First-principles data

| crystal | space group | functional | number of 4d electrons per ruthenium atom in filled states | band center ε_4d − E_VBM of occupied Ru states [eV] | number of 2p electrons per oxygen atom in filled states | band center ε_2p − E_VBM of occupied O states [eV] |
|---|---|---|---|---|---|---|
| Sr5Ru4O15 | P-3c1, No. 165 | DFT (r2SCAN) | 5.6 | -4.61 | 5.0 | -3.35 |